ThGa [Pnma] / PBEsol / density of electronic states g(E) within roughly 0.4 eV on either side of the Fermi level: 0.873 states/eV per atom